crystal  space group  method  remark  ΔE_mix vs. R3m ScAsO3 and R3m ScSbO3 [meV/atom]
As3 O12 Sb1 Sc4  R3m  LDA  doubtful: it includes the strain energy of another functional's geometry  2.230